Calculated properties

We ran optB88-vdW on α-quartz SiO2 (P3221) and found that its electron effective mass m* is 0.50 m₀. In the lab, SiO2 (amorphous) shows an electron mass of 0.5 m_e (film, tunnelling effective mass, thermally grown thin oxide, Fowler-Nordheim tunnelling).

When ZrSnBa2O6 (P4/mmm) is calculated with PBEsol, the electron effective mass m* is 0.31 m₀.

We ran PBE on ordered In0.2Al0.8P (R3m) and found that its electron effective mass m* is 0.34 m₀.

When ZrCaO3 (P4mm) is calculated with PBE, the electron effective mass m* is 0.70 m₀.